Calculated properties

r2SCAN+rVV10 gives Ac2PrCs3Se6 in C2/m a Cs 5p electron count per atom (filled states) of 6.0, an occupied Cs 5p band centre relative to the VBM of -7.76 eV, a Pr 5d electron count per atom (filled states) of 1.7, an Ac 6d electron count per atom (filled states) of 1.8, an Ac 5f electron count per atom (filled states) of 0.5 and an occupied Ac 5f band centre relative to the VBM of -1.91 eV.
HSE gives MoNpSr2O6 in P21/c a theoretical direct gap E_g^dir of 1.49 eV.